Simulation summary

Co₄RhPt (Cmcm) | r²SCAN | total DOS at the Fermi energy calculated with SOC: 0.70 per eV per atom | atomization energy per atom with SOC: 4.86 eV atom⁻¹
ScAu₂In (P4/mmm) | r²SCAN | total DOS at the Fermi energy calculated with SOC: 0.37 per eV per atom
Ba3TaNb4O15 (P4/mbm) | r²SCAN | total DOS at the Fermi energy calculated with SOC: 0.08 per eV per atom
Au₄GaAl (P4/mmm) | r²SCAN | total DOS at the Fermi energy calculated with SOC: 0.26 per eV per atom
Ba₅Ga₅Pb (P6̄m2) | r²SCAN | total DOS at the Fermi energy calculated with SOC: 0.36 per eV per atom
Fe7Ir (I4/mmm) | r²SCAN | total DOS at the Fermi energy calculated with SOC: 0.59 per eV per atom | atomization energy per atom with SOC: 4.92 eV atom⁻¹
Pd3Au2Bi (Cmmm) | r²SCAN | total DOS at the Fermi energy calculated with SOC: 0.47 per eV per atom
CrCoIr₂ (Pmmn) | r²SCAN | total DOS at the Fermi energy calculated with SOC: 0.57 per eV per atom | atomization energy per atom with SOC: 5.36 eV atom⁻¹
VRhIr (Cmcm) | r²SCAN | total DOS at the Fermi energy calculated with SOC: 0.73 per eV per atom | atomization energy per atom with SOC: 5.88 eV atom⁻¹
TaPd₄In (C2/m) | r²SCAN | total DOS at the Fermi energy calculated with SOC: 0.54 per eV per atom
Hf₄PdAu (P4/mmm) | r²SCAN | total DOS at the Fermi energy calculated with SOC: 0.63 per eV per atom
CoCr₃Te₈ (C2/m) | r2SCAN+rVV10 | total DOS at the Fermi energy calculated with SOC: 0.49 per eV per atom
MnPt8Ga2 (C2/m) | r²SCAN | total DOS at the Fermi energy calculated with SOC: 0.66 per eV per atom
Ni₃AuP₈ (R3̄) | r²SCAN | total DOS at the Fermi energy calculated with SOC: 0.30 per eV per atom
IrCuZnGa (F4̄3m) | r²SCAN | total DOS at the Fermi energy calculated with SOC: 0.37 per eV per atom
LiPa₂PuS₄ (P2/m) | r²SCAN | total DOS at the Fermi energy calculated with SOC: 0.54 per eV per atom
Hf₇N₈ (P1̄) | r²SCAN | total DOS at the Fermi energy calculated with SOC: 0.20 per eV per atom | atomization energy per atom with SOC: 7.27 eV atom⁻¹
Zr₂SnSiTe₂ (P4̄m2) | r²SCAN | total DOS at the Fermi energy calculated with SOC: 0.15 per eV per atom
LaPt₉In₂ (R3̄m) | r²SCAN | total DOS at the Fermi energy calculated with SOC: 0.56 per eV per atom
CoNi₅Pt₆ (Cmmm) | r²SCAN | total DOS at the Fermi energy calculated with SOC: 0.91 per eV per atom | atomization energy per atom with SOC: 4.99 eV atom⁻¹
Mg₅Pt₄Cu (P4/mmm) | r²SCAN | total DOS at the Fermi energy calculated with SOC: 0.23 per eV per atom | atomization energy per atom with SOC: 4.01 eV atom⁻¹
TaSeBr (C2/m) | r2SCAN+rVV10 | total DOS at the Fermi energy calculated with SOC: 0.28 per eV per atom
Hf₃Co₂Cu (Cmmm) | r²SCAN | total DOS at the Fermi energy calculated with SOC: 0.46 per eV per atom | atomization energy per atom with SOC: 5.51 eV atom⁻¹
BaSr₅Au₃ (P2/m) | r²SCAN | total DOS at the Fermi energy calculated with SOC: 0.59 per eV per atom